Simulation summary

an independent-particle absorption spectrum with spin-orbit coupling (PBE, with HSE06's shift) gives TlSe-type thallium indium disulfide (gap: HSE06, wavelength: 589, thickness: 500) a computed absorption onset relative to the band gap with spin–orbit coupling of 1.11 eV, a spread of the absorption onset energy E_onset between polarisations (with SOC) of 0.54 eV, an α_SOC(589 nm) of 0.32 per μm, an upper limit of solar power conversion efficiency (PCE) for a 500 nm film with SOC included of 9.2 %, a refractive index n at 589 nm (with SOC) of 3.11 and an optical birefringence at λ = 589 nm with spin-orbit interaction of 0.078. an independent-particle absorption spectrum with spin-orbit coupling (PBE, with HSE06's shift) gives LaLuS3 (No. 63) (gap: HSE06, wavelength: 589, thickness: 500) a computed absorption onset relative to the band gap with spin–orbit coupling of 1.08 eV, a spread of the absorption onset energy E_onset between polarisations (with SOC) of 0.06 eV, an α_SOC(589 nm) of 0.05 per μm, an upper limit of solar power conversion efficiency (PCE) for a 500 nm film with SOC included of 6.8 %, a refractive index n at 589 nm (with SOC) of 2.84 and an optical birefringence at λ = 589 nm with spin-orbit interaction of 0.096. an independent-particle absorption spectrum with spin-orbit coupling (PBE, with HSE06's shift) predicts that LiAuCl2 (No. 166) (gap: HSE06, wavelength: 589, thickness: 500) has a computed absorption onset relative to the band gap with spin–orbit coupling of 0.88 eV, a spread of the absorption onset energy E_onset between polarisations (with SOC) of 0.11 eV, an α_SOC(589 nm) of 0.00 per μm, an upper limit of solar power conversion efficiency (PCE) for a 500 nm film with SOC included of 0.0 %, a refractive index n at 589 nm (with SOC) of 2.10 and an optical birefringence at λ = 589 nm with spin-orbit interaction of 0.168.